First-principles data

Task: estimate the r²SCAN result for Ag at the (11-23)[1-100] symmetric tilt grain boundary in hcp Ru (one solute atom per 0.83 nm²) (remark: this method missed its lab check).
Answer: segregation energy from a substitutional site in bulk Ru (negative if bound) (most stable site) -1.25 eV